DFT results

copper molybdate-III (space group P-1, no. 2), H at the O position (next to 1 Mo), 1 of 16 replaced
functional: DFT (r2SCAN)
remark: not the ground state; doubtful: two programs disagree under PBEsol
M_tot per cell: 3 μB
maximum atom-resolved spin moment: 0.612 μB

InGa3N4 (space group Pmm2), C substituting for N (next to 2 Ga and 2 In), 1 in 16
functional: DFT (LDA)
remark: doubtful: the moment doesn't fit the electron count, so bands are partly filled on this k-mesh
M_tot per cell: 0.852 μB
maximum atom-resolved spin moment: 0.419 μB

CaHfV2O8 (space group I-4m2, no. 119), neutral vanadium monovacancy (site 1 of 2), 36-atom host supercell
functional: TASK
M_tot per cell: 3 μB
maximum atom-resolved spin moment: 0.813 μB

NaScAs2O7 (space group C2, no. 5), Sn at the As position, 25% Sn doping
functional: TPSS
M_tot per cell: 1 μB
maximum atom-resolved spin moment: 0.609 μB